Computed values

| Compound | Case | Method | Remark | Result |
|---|---|---|---|---|
| bare α-Al2O3(0001) | surface Al atom (bonded to 3 O, and to O of the adsorbate; 0.3 Å above the adsorbate-free surface's top heavy atom) beside intact adsorbed acetone, coverage 0.73 per nm² | HSE06 ΔSCF on r2SCAN+rVV10 geometries | - | Al 2p3/2 BE shift from the substrate signal -0.16 eV |
| (0001)-oriented AlN with three-quarters of a monolayer of fluorine atoms, referenced to the topmost aluminum layer | surface Al atom (bonded to 3 N and F; 1.8 Å below the adsorbate-free surface's top heavy atom) beside intact adsorbed HfCl4, adsorption density 1.00 nm⁻² | r2SCAN ΔSCF on r2SCAN+rVV10 geometries | its lab check passed, but had no case like this; the slab has an unscreened polarization field; the slab's own field lowers the top's lines by roughly 0.55 eV against the substrate's; a bond of the surface opens | Al 2p3/2 BE shift from the substrate signal 0.84 eV; Al 2p3/2 initial-state shift vs. the substrate line 0.56 eV |